Computed values

[LDA] Cd₃SiO in Imma (remark: doubtful: it includes the strain energy of another functional's geometry): energy of formation = -0.2 eV/atom
[r2SCAN+D3(BJ)] SbS₂H in R3m: energy of formation = 0.4 eV/atom
[LDA] Al₄InBAs₆ in Cm: energy of formation = -0.2 eV/atom
[TPSS] Si4CSn3 in R3m (remark: doubtful: it includes the strain energy of another functional's geometry): energy of formation = 0.6 eV/atom
[r2SCAN+rVV10] Ir₂W₃Ta in Cmmm: energy of formation = -0.2 eV/atom
[optB86b-vdW] Au₄MnNb₅ in P4/mmm (remark: doubtful: it includes the strain energy of another functional's geometry): energy of formation = -0.1 eV/atom
[SCAN+rVV10] GaZn₃Pt₁₀Y₂ in Amm2 (remark: doubtful: it includes the strain energy of another functional's geometry): energy of formation = -0.9 eV/atom
[r²SCAN] GaNi₈ in I4/mmm: energy of formation = -0.1 eV/atom
[PBEsol] Co2RuSi2 in R3m: energy of formation = -0.4 eV/atom
[optB88-vdW] BiSnGa in I4mm (remark: doubtful: it includes the strain energy of another functional's geometry): energy of formation = 0.1 eV/atom
[r2SCAN+rVV10] RhCsS₂ in R3m: energy of formation = -1.0 eV/atom
[MACE-MPA-0 (machine-learned potential)] SnCr₂Ag₂S₆ in C2: energy of formation = -0.5 eV/atom
[HSE06] Sn₃ZrSSe₇ in Cm (remark: doubtful: it includes the strain energy of another functional's geometry): energy of formation = -0.7 eV/atom
[LDA] PtRu₅CoTa₅ in Imm2 (remark: doubtful: it includes the strain energy of another functional's geometry): energy of formation = -0.3 eV/atom
[r²SCAN] Mo₅VGe₂ in P4̄m2: energy of formation = -0.2 eV/atom
[HSE06] Zr₃Ba₄Se₁₀ in I4/mmm: energy of formation = -1.9 eV/atom
[PBEsol] TiAgNiGa in F-43m: energy of formation = -0.3 eV/atom
[PBEsol] Ta4ZnSnC2 in P-6m2: energy of formation = -0.4 eV/atom
[PET-OMat-S (machine-learned potential)] Cd₆TeSe₅ in P1: energy of formation = -0.5 eV/atom
[MACE-MPA-0+D3(BJ) (machine-learned potential)] Zn₃LiKO₄ in Cm: energy of formation = -1.7 eV/atom
[PET-OMat-S (machine-learned potential)] Co2GaGe in Fm-3m: energy of formation = -0.2 eV/atom
[r²SCAN] MoGa12 in Im-3 (remark: doubtful): energy of formation = 0.0 eV/atom
[MS-PBEl] Zr3Nb3Ir2 in Pmm2 (remark: doubtful: it includes the strain energy of another functional's geometry): energy of formation = -0.4 eV/atom
[LDA] Pt2Ni3CoAl6 in Amm2 (remark: doubtful: it includes the strain energy of another functional's geometry): energy of formation = -0.8 eV/atom